DFT results

formula	theory	remark	log10 k_uni (s⁻¹) in the high-pressure limit at 200 °C	log10 k_uni (s⁻¹) in the high-pressure limit at 300 °C	log10 k_uni (s⁻¹) in the high-pressure limit at 400 °C
gas-phase reaction Y(OMe)3 → YH(OMe)2 + HCHO	transition-state theory on PBE0-D3(BJ)	not checked against measurements; the saddle lies below the separated products	-11.9	-6.5	-2.8